[HSE06] indium phosphide, antisite P on the In sublattice, charge +1, spin 1/2, about C3v symmetry, nucleus: In with 4 P at 2.56 to 2.57 Å, 10.51 Å from the atom with the most spin, mean of 3 alike (remark: its structure isn't quite that of the measured centre; the isotropic part lacks core polarization): ¹¹⁵In isotropic hyperfine constant = 23.3 MHz, ¹¹⁵In dipolar hyperfine coupling T (A∥ = A_iso + 2T) = 0.96 MHz
[PBEsol on HSE06 geometries] bixbyite indium oxide in Ia-3, complex of a F interstitial defect and Zn at the In position, charge -1, spin 1/2, on the In site with 6 O at a mean 2.18 Å, about C1 symmetry, nucleus: In with 6 O at 2.15 to 2.24 Å, 4.51 Å from the atom with the most spin (remark: the isotropic part lacks core polarization): ¹¹⁵In isotropic hyperfine constant = -39.4 MHz, ¹¹⁵In dipolar hyperfine coupling T (A∥ = A_iso + 2T) = 2.68 MHz